Compound  Space group  Method  Result  experiment
barium lead fluoride (BaPbF6)  C2/m, #12  r2SCAN meta-GGA  mass density 6.37 g cm⁻³; formation energy with respect to competing phases 16 meV per atom; cohesive energy per atom 4.21 eV/atom  -
1T-Lu2CCl2  -  r²SCAN+rVV10  mass density 7.16 g cm⁻³; formation energy with respect to competing phases -50 meV per atom; cohesive energy per atom 5.78 eV/atom  -
magnesium titanium carbide (MgTi2C)  P63/mmc, #194  r2SCAN meta-GGA  mass density 3.54 g cm⁻³; formation energy with respect to competing phases 30 meV per atom; cohesive energy per atom 5.21 eV/atom; DOS at the Fermi level 0.63 per eV per atom  -
barium iron tantalum oxide (Ba2FeTaO6)  P4/mmm, #123  r2SCAN meta-GGA  mass density 7.50 g cm⁻³; formation energy with respect to competing phases 13 meV per atom; cohesive energy per atom 6.28 eV/atom  -
Cs2AgGaF6  P63mc  r²SCAN+rVV10  mass density 5.43 g cm⁻³; formation energy with respect to competing phases 8 meV per atom; cohesive energy per atom 4.05 eV/atom  -
RbInSiO4  Pna21  r²SCAN+rVV10  mass density 4.20 g cm⁻³; formation energy with respect to competing phases 63 meV per atom; cohesive energy per atom 5.21 eV/atom  -
thorium tungsten boride (ThWB2)  Pnma, #62  r2SCAN meta-GGA  mass density 12.75 g cm⁻³; formation energy with respect to competing phases 114 meV per atom; cohesive energy per atom 6.88 eV/atom; DOS at the Fermi level 0.33 per eV per atom  -
BaAsS3  P21/c  r2SCAN meta-GGA  mass density 3.65 g cm⁻³; formation energy with respect to competing phases -1 meV per atom; cohesive energy per atom 3.92 eV/atom  -
UO3  P-3m1  r²SCAN+rVV10  mass density 8.65 g cm⁻³; formation energy with respect to competing phases 122 meV per atom; cohesive energy per atom 6.76 eV/atom  UO3 (γ): density = 8 g/cm³ (X-ray)
lithium indium selenide (LiInSe2)  R-3m, #166  r2SCAN meta-GGA  mass density 5.35 g cm⁻³; formation energy with respect to competing phases 65 meV per atom; cohesive energy per atom 3.24 eV/atom  LiInSe2 (orthorhombic, Pna21): density = 4.47 g/cm³
Zr-Rh-Cu compound Zr4RhCu  P4/nbm, #125  r2SCAN meta-GGA  mass density 7.64 g cm⁻³; formation energy with respect to competing phases -19 meV per atom; cohesive energy per atom 5.73 eV/atom; DOS at the Fermi level 0.90 per eV per atom  -
cesium antimonide (CsSb2)  C2/m, #12  r²SCAN+rVV10  mass density 5.24 g cm⁻³; formation energy with respect to competing phases 20 meV per atom; cohesive energy per atom 2.55 eV/atom  -
fluorite-type CoSi2  Fm-3m  r2SCAN meta-GGA  mass density 5.09 g cm⁻³; cohesive energy per atom 5.09 eV/atom; DOS at the Fermi level 0.318 per eV per atom  density = 4.98 g/cm³ (C1), cohesive energy = 341.1 kcal/mol (latent heat of sublimation)
Sr2H2Te  P-3m1, #164  r2SCAN meta-GGA  mass density 3.98 g cm⁻³; formation energy with respect to competing phases 78 meV per atom; cohesive energy per atom 3.24 eV/atom  -
lithium rhodium arsenide (LiRhAs)  Pnma, #62  r2SCAN meta-GGA  mass density 6.63 g cm⁻³; formation energy with respect to competing phases -23 meV per atom; cohesive energy per atom 4.01 eV/atom; DOS at the Fermi level 0.44 per eV per atom  -
Ba-Au-Sn compound BaAu4Sn12  Im-3, #204  r2SCAN meta-GGA  mass density 8.64 g cm⁻³; formation energy with respect to competing phases -9 meV per atom; cohesive energy per atom 3.46 eV/atom; DOS at the Fermi level 0.33 per eV per atom  -